Calculated properties

TaSnS₄ (tantalum tin sulfide) [No. 10], neutral tantalum on the tin site (Ta_Sn), calculated in a cell of 24 atoms by optB88-vdW → density of states within about 0.4 eV of the Fermi level 0.299 states/eV per atom